NTi2 (P42/mnm), Ar at a vacancy trap on the N sublattice, argon with 6 Ti in its first coordination shell | r2SCAN+rVV10 on rescaled r2SCAN geometries (remark: not checked against measurements) | binding energy Eb between the vacancy and the Ar interstitial (zero-point vibrations omitted, positive if binding is favourable): 1.10 eV | trapping energy of interstitial argon at the vacancy (positive if trapping is favourable, including r2SCAN zero-point energy): 1.09 eV
NW (Pm-3m), Fe at the N position | RPBE on r2SCAN geometries | atomic magnetic moment of iron: 2.38 μB
N2OSi2 (Cmc21), Co at the Si position, charge -2, spin 3/2, about C1 symmetry, nucleus: O with 1 Si at 1.56 Å and 1 Co at 1.87 Å, 1.87 Å from the atom with the most spin | r2SCAN on HSE06 geometries (remark: in a test radical the isotropic part was over 25% off the all-electron value) | ¹⁷O isotropic hyperfine coupling constant: -17.0 MHz | ¹⁷O anisotropic HFCC A_aniso (A∥ = A_iso + 2A_aniso): -2.42 MHz
CH2C_ad on the RhAl(110) facet terminated by both Al and Rh in the presence of 15.8 preadsorbed aluminum atoms per nm², supercell area of 1.01 nm² | optB88-vdW//rev-vdW-DF2 (remark: the same calculation in rev-vdW-DF2 missed its lab check on clean surfaces; the surface itself rearranges) | energy of formation from CH4(g) and H2(g): 2.01 eV | change in adsorbate binding energy from the clean surface (positive = weakened, negative = strengthened): -0.64 eV
In-Ga-Zn oxide (amorphous, 3:1:1 metal atomic ratio), Ga atom (bonded to 5 O; to 4 O without the defect; 3.27 Å from the defect) at an O vacancy with one H 3.9 Å away (charge -1; as H on metal; the missing O was bonded to 2 In and 1 Zn; the metals nearest to the vacant site are Ga at 1.1 Å, Zn at 1.8 Å, Zn at 2.0 Å, In at 3.3 Å and Zn at 3.4 Å) | r2SCAN meta-GGA (remark: such values missed their lab check; a learned potential made the glass; it may ionize in a larger cell; metals trap two of the electrons, and in HSE06 such forms are almost never as stable as charge +1) | ⁷¹Ga QCC (C_Q): 24.7 MHz | asymmetry parameter η of the electric field gradient tensor: 0.09
8-formula-unit perovskite CaTiO3 cell containing 1 Bi and 1 Na in place of Ca atoms, most stable of the arrangements considered, mechanically free, symmetry Pm, pseudocubic a, b, c from shortest to longest | PBEsol on r2SCAN+rVV10 geometries (remark: not checked against measurements) | average Born effective charge of O along the a axis: -3.17 e | average Born effective charge of O along the b axis: -3.14 e | ⟨Z*cc⟩ of O: -3.10 e
In-Ga-Zn oxide (amorphous, 1:4:1 metal atomic ratio), O atom (bonded to 2 In, 1 Ga and 1 Zn; 3.09 Å from the defect) at an O vacancy (charge 0; the missing O was bonded to 1 In, 2 Ga and 1 Zn; nearest metals Ga at 1.5 Å, Zn at 1.8 Å, In at 2.3 Å, Ga at 2.8 Å and Zn at 3.1 Å) | r2SCAN meta-GGA (remark: such values missed their lab check; a learned potential made the glass) | ¹⁷O QCC (C_Q): 1.12 MHz | asymmetry parameter η of the electric field gradient tensor: 0.21
amorphous Ga-Zn oxide (Ga:Zn = 1:2), Zn atom (bonded to 5 O; 3.98 Å from the defect) at an O vacancy holding one H (charge -1; as H on metal; the missing O was bonded to 1 Ga and 3 Zn; nearest metals Zn at 1.8 Å, Zn at 1.9 Å, Zn at 1.9 Å, Ga at 2.3 Å and Zn at 3.2 Å) | LAK on r2SCAN geometries (remark: such values missed their lab check; a learned potential made the glass; metals trap two of the electrons, and in HSE06 such forms are almost never as stable as charge +1) | electric quadrupole interaction constant C_Q(⁶⁷Zn): 19.5 MHz
ZrSi2 (Cmcm), Cr migration by the vacancy mechanism, on Zr's site, paired with a vacancy of Zr, axes c < a < b | RPBE on r2SCAN geometries | magnetic moment of the chromium atom in the minimum-energy configuration: 1.95 μB
thermally activated (plasma-free) ALD of Ni2Al3 on Ni2Al3(10-11) with Al termination, exposures in the order Ni(PF3)4, AlCl3, H2, doses: 10 Pa for 2 s then 100 Pa for 10 s then 100 Pa for 10 s, with 5 s purges | a mean-field microkinetic model on r2SCAN+rVV10//rev-vdW-DF2 (worse than guessing on published processes) (remark: this model missed its lab check; no growth of Ni2Al3; that may be false, as this functional puts deposition too far uphill) | net growth per cycle of aluminum at a deposition temperature of 400 °C: -0.0094 atoms/nm² | net growth per cycle of nickel at a deposition temperature of 400 °C: -0.0057 atoms/nm²
protonolysis reaction W(CH3)6(g) + HCl(g) → W(CH3)5Cl(g) + CH4(g) | ωB97X-D3(BJ) | W–C interatomic distance for the bond that reacts in the first reactant: 2.13 Å | MBO(W–C) for the reacting bond in the first reactant: 1.09 | W partial charge in the first reactant (Hirshfeld scheme): 0.64 e | reacting H-Cl bond distance in reactant 2: 1.28 Å | Mayer bond order (MBO) of the reactive H–Cl bond in the second reactant: 0.99
V_O–Cl pair near the Al2O3/Al0.25Ga0.75N(0001) heterointerface, Al0.25Ga0.75N(0001)/a-Al2O3, Ga face, interface 1, distance 0.8 Å into a-Al2O3 | HISS (remark: one site in one model; shallow levels aren't counted) | thermodynamically stable charge state for all Fermi levels in the Al0.25Ga0.75N gap: 1 e
cubic BAs (F-43m), Co migration by the interstitial mechanism, path: the lowest for long-range travel, charge 0 | DD-r2SCAN (remark: not checked against measurements) | lowest eigenvalue of the saddle-point elastic dipole tensor relative to the orientation-averaged ground state (positive for lattice expansion): -1.7 eV | middle principal value of the elastic dipole difference between the transition state and the orientational average of the ground state, positive for expansion: 4.8 eV | largest eigenvalue of ΔPij = Pij(saddle) − ⟨Pij(ground state)⟩ averaged over orientations (positive for lattice expansion): 7.7 eV
surface-fluorinated α-Al2O3(0001), 10.2 F nm⁻², ligand transfer F* + BCl3 → Cl* + BFCl2, which hands Cl to a top Al atom (originally bonded to 2 O and 2 F), 1.37 nm² supercell | r2SCAN+rVV10 (remark: this method missed its lab check on barriers; a lower path may exist; the starting site has a lower form) | activation energy from the adsorbed state: 0.07 eV | saddle-point energy relative to the separated reactants: -0.43 eV | backward barrier from the adsorbed product state: 0.33 eV
polar orthorhombic HfO2 (Pca21), Zr at the Hf position paired with Y at the Hf position, q = 0, S = 1/2, approximately C1 symmetry | HSE06 hybrid DFT (remark: the electron may be partly the host's own) | N↑ − N↓ summed over all Hf atoms: -0.04 electrons | N↑ − N↓ summed over all O atoms: 1.04 electrons | N↑ − N↓ summed over all Y atoms: 0.00 electrons | N↑ − N↓ summed over all Zr atoms: 0.00 electrons
amorphous indium gallium oxide with an atomic In:Ga ratio of 1:2, O atom (neighbours Ga at 1.80 Å (which has 4 O), Ga at 1.87 Å (5 O), In at 2.19 Å (6 O); 2.49 Å from the defect) at an O vacancy (charge +2; the missing O was bonded to 2 In and 2 Ga; nearest metals In at 2.1 Å, Ga at 2.4 Å, Ga at 2.5 Å, In at 2.5 Å and Ga at 3.6 Å), spectral broadening 1 eV, measured ZnO peak used as the energy calibration standard | r2SCAN with half a core hole (remark: not checked against measurements; a learned potential made the glass) | peak absorption cross section at the oxygen K edge (1st peak out of 3): 1.15 Mb | oxygen K-edge photoabsorption cross section at peak 2 of 3: 0.69 Mb | absolute height of the 3rd of 3 oxygen K-edge absorption peaks: 0.53 Mb